Q: What does DFT (r2SCAN) give for lead manganese fluoride (PbMn₂F₆) (P3̄1m) (same cell size and shape as PbCo₂F₆)?
A: The magnetic moment per atom is 1.11 μ_B/atom.

Q: What does PBEsol+SOC give for cesium nickel oxide (CsNiO₂) (Cmcm) (ferromagnetic)?
A: The magnetic moment per atom is 0.25 μ_B/atom.

Task: estimate the DFT (r2SCAN) result for the Co-Pt-Ni compound CoPt₂Ni₅ (I4/mmm) (uniaxial [001] strain of +1.5%, laterally clamped).
Answer: magnetic moment per atom 0.77 μ_B/atom

Task: estimate the PBEsol+SOC result for titanium vanadium platinum sulfide (TiVPtS₆) (Cm) ((010) plane strained biaxially by -3%).
Answer: magnetic moment per atom 0.11 μ_B/atom

Q: What does DFT (LDA) give for manganese zinc gallium carbide (Mn₄ZnGaC₂) (P6̄m2)?
A: The magnetic moment per atom is 0.92 μ_B/atom.

Task: estimate the r²SCAN-L result for the Co-Pt-Ni compound Co₂Pt₅Ni₃ (C2/m) ((001) plane strained biaxially by -0.8%).
Answer: magnetic moment per atom 0.80 μ_B/atom

Task: estimate the DFT (LDA) result for CrCs₄SiBr₁₂ (R3̄m).
Answer: magnetic moment per atom 0.12 μ_B/atom

Task: estimate the OFR2 result for the Fe-Pd compound FePd₈ (I4/mmm) (same cell size and shape as FeAu₈).
Answer: magnetic moment per atom 0.68 μ_B/atom

Q: What does hybrid DFT (HSE06) give for CrSeS (P3m1) (same cell size and shape as VSeS)?
A: The magnetic moment per atom is 0.84 μ_B/atom.

Q: What does GAM give for CuBaSO₆ (P312)?
A: The magnetic moment per atom is 0.11 μ_B/atom.

Task: estimate the optB88-vdW result for iron gallium germanide (Fe₆GaGe) (P6̄m2).
Answer: magnetic moment per atom 1.64 μ_B/atom

Task: estimate the OFR2 result for the Ti-Ru-Ni-Al compound Ti₃Ru₄Ni₂Al₃ (P3̄m1) (P3̄m1 site ordering, fraction of unlike pairs = 33%).
Answer: magnetic moment per atom 0.08 μ_B/atom

Q: What does DFT (PBEsol) give for FeAg2Cu3Sn6 (P3m1)?
A: The magnetic moment per atom is 0.15 μ_B/atom.

Q: What does rVV10 give for VZrS₃Se (Pm)?
A: The magnetic moment per atom is 0.17 μ_B/atom.

Q: What does vdW-DF2 give for Pt₃VSe₄Te₄ (P3m1) (ferromagnetic)?
A: The magnetic moment per atom is 0.13 μ_B/atom.

Q: What does DFT (PBEsol) give for the Mn-Ag compound Mn₂Ag₃ (I4/mmm) (remark: not the ground state)?
A: The magnetic moment per atom is 1.60 μ_B/atom.

Task: estimate the DFT (PBEsol) result for rhenium hexafluoride (ReF₆) (R3̄) (same cell size and shape as MnF₆).
Answer: magnetic moment per atom 0.14 μ_B/atom

Task: estimate the MS-B86bl result for alpha-MoCl4 (C2/m) (on the lattice of NbCl4) (remark: doubtful: the cells may be in different spin or electronic states, so their differences needn't come from the stated change).
Answer: magnetic moment per atom 0.20 μ_B/atom

Task: estimate the DFT (PBEsol) result for Y2ScNi9 (R-3m) (at 6 GPa).
Answer: magnetic moment per atom 0.00 μ_B/atom

Q: What does DFT (PBEsol) give for Mg4La2NdPd4 (Immm) (on the lattice of Mg4La2NdAg4)?
A: The magnetic moment per atom is 0.34 μ_B/atom.

Q: What does PBEsol+SOC give for the Co-Pd compound CoPd₃ (P4/nmm)?
A: The magnetic moment per atom is 0.59 μ_B/atom.
As measured, CoPd3 (phase not stated) has a saturation moment per atom of 0.84 μB.

Q: What does DFT (r2SCAN) give for the Mn-Co-Cd compound MnCoCd₂ (P4/mmm)?
A: The magnetic moment per atom is 1.42 μ_B/atom.

Q: What does PBEsol+SOC give for B2 FeCo (Pm3̄m)?
A: The magnetic moment per atom is 2.25 μ_B/atom.
When it is measured, the saturation moment per atom is 2.4 μB (nearly complete atomic order).

Task: estimate the mBEEF result for titanium vanadium chromium nitride (TiVCr₂N₄) (Pmm2) (at 4.5 GPa).
Answer: magnetic moment per atom 0.91 μ_B/atom

Task: estimate the DFT (PBEsol) result for the Ti-Co-Al compound TiCo₂Al₂ (R3m) (-2% uniaxial strain parallel to [0001]).
Answer: magnetic moment per atom 0.20 μ_B/atom

Q: What does DFT (PBE) give for the V-Co-Al compound V₃Co₂Al (Fd3̄m)?
A: The magnetic moment per atom is 0.22 μ_B/atom.

Task: estimate the HLE16 result for copper cobalt iodide (Cu₂CoI₄) (Fmm2) ((001) plane strained biaxially by +2.25%).
Answer: magnetic moment per atom 0.00 μ_B/atom

Task: estimate the HSE12 result for barium hafnium iron oxide (Ba₂HfFeO₆) (Fm3̄m).
Answer: magnetic moment per atom 0.20 μ_B/atom

Q: What does DFT (PBEsol) give for the Pt-Ni-Ag compound Pt₅NiAg₄ (P4/mmm) (same cell size and shape as Pt₅NiZn₄)?
A: The magnetic moment per atom is 0.14 μ_B/atom.

Task: estimate the hybrid DFT (HSE06) result for Pu₂SOF₂ (P4̄m2) (P4̄m2 site ordering, fraction of unlike pairs = 67%).
Answer: magnetic moment per atom 1.67 μ_B/atom

Q: What does DFT (LDA) give for the Ca-Co-Cd compound Ca₂Co₃Cd (R3̄m) (parallel spins)?
A: The magnetic moment per atom is 0.56 μ_B/atom.

Task: estimate the rVV10 result for ReMo₄S₉Te (Cm) ((001) plane strained biaxially by -1.6%).
Answer: magnetic moment per atom 0.03 μ_B/atom